Calculated properties

Task: estimate the hybrid DFT (HSE06) result for AgCu2SnF8 (C2/m).
Answer: highest Cu on-site moment magnitude within atom-centered spheres 0.44 Bohr magnetons

Task: estimate the r²SCAN+rVV10 result for Zr2SiAsTe2 (P-4m2).
Answer: ⟨ε2^inter⟩ (800–2500 nm) 6.2